Computed values

We ran HSE06 on r2SCAN geometries on interstitial O atom at the C-type core of the Frank partial of vacancy character in carborundum (P63mc, #186) (4H polytype, b = 1/4[0001], line direction ⟨11-20⟩, fault plane (0001), lowest-energy core found, one defect every 12.3 Å along the line) (remark: not checked against measurements) and found that its ground-state charge of the core-segregated defect with E_F at the middle of the band gap is 1 e, its most stable charge state in the bulk with the Fermi level at mid-gap is 0.00 e, its core-site defect level (+2/+1) above bulk E_v is 1.16 eV, its core-site defect level (+1/0) above bulk E_v is 1.69 eV and its charge transition level ε(0/-2) in the bulk, relative to the VBM is 2.50 eV.